Calculated properties

gas-phase reaction GeCl3(StBu) → GeCl3(SH) + Me2C=CH2; transition-state theory on ωB97M-V//PBE0-D3(BJ) (remark: not checked against measurements); lg(k∞/s⁻¹) at T = 200 °C -5.5; lg(k∞/s⁻¹) at T = 300 °C -2.0; lg(k∞/s⁻¹) at T = 400 °C 0.4
wurtzite-structure AlN containing 33.3 at.% zinc and 16.7 at.% vanadium relative to total cations, stress-free, one quasi-random Al24Zn16V8N48 cell, uniform polarization reversal through the layered hexagonal structure; HSE06 on r2SCAN+rVV10 geometries (remark: not checked against measurements); energy barrier to polarisation reversal, ΔE_b 191.3 meV per formula unit
wurtzite CdS (space group P6₃mc, #186), F_S, with the pure elements as reservoirs; HSE (remark: not checked against measurements); midgap formation energy -1.73 eV; energetically most favorable charge state, Fermi level halfway between VBM and CBM 1 e; ΔE_f(q = +1) with the Fermi energy at the VBM -2.85 eV
amorphous InGaZnO₄ with a low mass density of 4.75 g cm⁻³, O atom (bonded to 1 In, 1 Ga and 1 Zn; 3.61 Å from the defect) at an O vacancy holding two H (charge 0; as two H on metals; the missing O was bonded to 1 Ga and 2 Zn; nearest metals Ga at 1.8 Å, Zn at 2.0 Å, Zn at 2.8 Å, In at 2.9 Å and Ga at 3.7 Å); LAK on r2SCAN geometries (remark: such values missed their lab check; a learned potential made the glass); electric quadrupole coupling constant C_Q of the O-17 nucleus 3.87 MHz
Si3Ge (P-4m2) with Bi on 6.25% of the Ge sites (7.5×10²⁰ cm⁻³), ordered alloy, periodic array of neutral dopants, at the undoped r2SCAN lattice, no spin-orbit coupling; r²SCAN (remark: not checked against measurements); number of delocalised electrons contributed per dopant 1
gas-phase electron-impact dissociative ionization e + B(CF₃)Cl₂ → BCl₂⁺ + CF₃ + 2e; B2GP-PLYP-D3(BJ)//ωB97X-D3(BJ) (remark: not checked against measurements); thermodynamic threshold energy at 0 K 11.50 eV
missing Si atom close to the Si₃N₄/Si(001) heterointerface, 5.5 Å into the Si from interface 2, at a site bonded to 4 Si; HSE (remark: one site in one model); total spin magnetization in charge state -2 0.00 μ_B; minimum Si–Si distance across the vacancy (q = -2) 2.63 Å
isolated system of one neutral boron atom and one neutral calcium atom, lowest electronic state found, relative to the separate atoms; scalar-relativistic PBE0 (remark: not checked against measurements); interatomic potential at 0.1 Å 7533.2 eV; interatomic potential at 0.125 Å 5306.8 eV; interatomic potential at 0.15 Å 3936.7 eV; interatomic potential at 0.2 Å 2373.3 eV; interatomic potential at 0.25 Å 1522.2 eV; interatomic potential at 0.3 Å 1015.7 eV